Calculated properties

When the orthorhombic V₅Ge (100) surface in Cmmm, no. 65 (8.2 Å film) is calculated with DFT-r2SCAN, the average nearest-neighbor distance is 2.506 Å, the film thickness t from the outermost nuclear positions is 6.222 Å and the minimum atomic pair distance r_min is 2.480 Å.